crystal, symmetry, system, method, remark, result
Mg4Ag3Sn, "R-3m, #166", "neutral Ag on the Mg site (next to 7 Ag, 6 Mg and 1 Sn), 32-atom supercell, elemental reference states", optB88-vdW, doubtful: it includes the strain energy of another functional's geometry, formation energy E_f 0.41 eV
HfNbInC, "P-3m1, #164", "(11-20) surface, slab thickness = 8.1 Å", HSE06, -, work function φ 3.40 eV